{"compound": "1T-NbS2", "system": "P = 1 GPa", "method": "LDA", "D(E) averaged from about 0.2 eV below to about 0.2 eV above EF [states/eV per atom]": 0.508, "⟨vF⟩ [10⁵ m/s]": 5.184}
{"compound": "Ti-V-Fe-Co compound TiVFeCo", "space_group": "F-43m, No. 216", "method": "PBEsol", "D(E) averaged from about 0.2 eV below to about 0.2 eV above EF [states/eV per atom]": 0.959, "⟨vF⟩ [10⁵ m/s]": 2.356, "spin polarization ratio near the Fermi energy [%]": 58.42, "maximum local spin moment [μ_B]": 1.033}
{"compound": "C2 N3 Si3 W2", "space_group": "R3m, No. 160", "system": "P = 16 GPa", "method": "r2SCAN", "D(E) averaged from about 0.2 eV below to about 0.2 eV above EF [states/eV per atom]": 0.173}
{"compound": "cobalt tungsten silicide Co2WSi2", "space_group": "I4/mmm, No. 139", "method": "PBEsol", "D(E) averaged from about 0.2 eV below to about 0.2 eV above EF [states/eV per atom]": 0.745, "GH [GPa]": 88.97, "Young's modulus (Voigt–Reuss–Hill average) [GPa]": 238.0, "elastic tensor component C11 [GPa]": 335.0, "elastic tensor component C12 [GPa]": 211.1, "elastic tensor component C13 [GPa]": 178.2}